Computed values

With DFT-PBE, we obtain for orthorhombic ordered WGe0.25Si1.75 (Amm2, No. 38) an a-axis lattice constant of 3.246 Å, a lattice parameter b of 6.495 Å and a lattice parameter c of 15.85 Å.
Measurements on Si (Fd-3m) find a = 5.43 Å (diamond, 300 K). Calculations on Si (silicon) with DFT-PBE yield an a-axis lattice constant of 5.477 Å.